Formula	Symmetry	System	Functional	Remark	Result
HfTi2N3	Immm	(001) surface, 9.2 Å film	PBEsol	-	calculated E<sub>gap</sub> 0.0 eV
hexagonal PdAg<sub>3</sub>(11-20)	P-6m2, No. 187	4.2 Å slab	PBE	doubtful: it includes the strain energy of another functional's geometry	surface energy per unit area 1.2 J/m2
rhombohedral MgCdSSe(11-20)	R3m, No. 160	8.3 Å slab	WC	-	ionisation energy 6.2 eV
rhombohedral LiMnS<sub>2</sub>	R-3m, No. 166	-	MACE-MPA-0 (machine-learned potential)	not the ground state	polycrystalline shear modulus in the Voigt-Reuss-Hill approximation 28.16 GPa; isotropic Young's modulus in the Voigt–Reuss–Hill (VRH) scheme 68.34 GPa; elastic stiffness constant C<sub>11</sub> 85.90 GPa; elastic stiffness constant C<sub>12</sub> 25.26 GPa; elastic stiffness constant C<sub>13</sub> 18.32 GPa; elastic stiffness constant C<sub>33</sub> 66.16 GPa